Calculated properties

compound  space group  experiment  functional  RI  birefringence magnitude
Ba$_3$B$_2$O$_6$  R$\bar{3}$c, rhombohedral  Ba3B2O6 (phase not stated): refractive index 1.756 (at 589 nm, least principal value)  r²SCAN, of the electrons alone, at long wavelengths  1.765  0.148
IrLi$_4$O$_4$  I4/m, tetragonal  -  HSE06, on the structure from r²SCAN, of the electrons alone, at long wavelengths  1.928  0.250
spinel Cr$_2$CoO$_4$  -  -  HSE06, on the structure from r²SCAN+U, of the electrons alone, at long wavelengths  2.170  0.000
Al$_{23}$KO$_{34}$  Amm2, orthorhombic  -  HSE06, of the electrons alone, at long wavelengths  1.686  0.020